First-principles data

Crystal & Symmetry & Case & Theory & Remark & Enthalpy of formation [eV/atom] \\
\hline
Ag2Al2STe3 & P1 & P1 order with 42% unlike pairs & DFT-r2SCAN & - & -0.5 \\
Sr$_2$HgGe & Pm$\bar{3}$m & - & DFT-r2SCAN & - & -0.6 \\
SnGeS$_3$ & P2$_1$/c & - & r2SCAN+rVV10 & - & -0.5 \\
SrCd$_2$YTe$_4$ & Imma & Imma site ordering, fraction of unlike pairs = 62% & MACE-MPA-0 (machine-learned potential) & - & -0.9 \\
CrIr$_2$Co & Pmmn & - & PET-OMat-S (machine-learned potential) & - & -0.2 \\
BeCd$_3$S$_2$Te$_2$ & R3m & - & DFT-PBEsol & - & -0.5 \\
MgCoPd2B & P4/mmm & - & DFT-r2SCAN & - & -0.3 \\
MgHg2Zn3Se6 & Cm & - & DFT-PBEsol & - & -0.6 \\
Ti$_3$In & P4/mmm & - & DFT-r2SCAN & - & -0.1 \\
Y2GeO5 & C2/c & - & DFT-r2SCAN & - & -3.2 \\
BaLaPd$_2$As$_2$ & P$\bar{3}$m1 & - & PET-OMat-S (machine-learned potential) & - & -1.1 \\
Nb$_2$Ge & I4/mmm & - & DFT-r2SCAN & - & -0.3 \\
Ti$_2$BiAs & R$\bar{3}$m & - & DFT-r2SCAN & - & -0.6 \\
In$_6$AlAs$_7$ & R3m & - & mBEEF & doubtful: it includes the strain energy of another functional's geometry & -0.4 \\
Mg3VRh4 & R-3m & - & DFT-r2SCAN & - & -0.6 \\
RuNi$_2$AlC & P4/mmm & - & RPA@PBEsol & doubtful: it includes the strain energy of another functional's geometry & -0.2 \\
RbNiVO$_4$ & Pnma & - & PBE+U & - & -2.0 \\
BaSrMgH$_6$ & P3m1 & - & DFT-PBEsol & - & -0.5 \\
La2GaTe & R-3m & - & LAK & doubtful: it includes the strain energy of another functional's geometry & -1.1 \\
Na$_2$CdSiSeS$_3$ & Cmc2$_1$ & - & DFT-r2SCAN & - & -1.0 \\
Ti$_5$TaSb$_2$ & P$\bar{4}$m2 & - & MACE-MPA-0 (machine-learned potential) & - & -0.4 \\
LuNi4Cu3O12 & Im-3 & - & GAM & doubtful: it includes the strain energy of another functional's geometry & -0.6 \\
Zn$_2$In$_3$MnS$_8$ & R$\bar{3}$m & - & SevenNet-l3i5 (machine-learned potential) & - & -0.6 \\
orthorhombic Ba₄AsBr₅ & Immm & - & DFT-r2SCAN & - & -2.4 \\
Sc$_3$Ga$_2$Al$_2$N$_7$ & R3m & - & r2SCAN+SOC & doubtful: it includes the strain energy of another functional's geometry & -1.3 \\
Cr$_5$W$_4$ & P$\bar{3}$m1 & - & OFR2 & - & 0.1 \\
Sc$_2$ZnAl & P4/mmm & - & DFT-PBEsol & - & -0.4 \\
Be4CdSnS6 & P2/m & - & PET-OMat-S (machine-learned potential) & doubtful: it relaxed to a cell whose proportions differ from the given one's by over 8% & -0.4 \\
Pt$_2$NiGa & P4/mmm & - & DFT-PBEsol & - & -0.5 \\
Fe$_7$Pt & Pmmm & - & DFT-HSE06 & - & -0.2 \\
La7O5F11 & C2 & - & DFT-PBEsol & - & -4.0 \\
C$_6$H$_{10}$BrNO$_2$ & P$\bar{1}$ & - & r2SCAN+D3(BJ) & - & -0.4 \\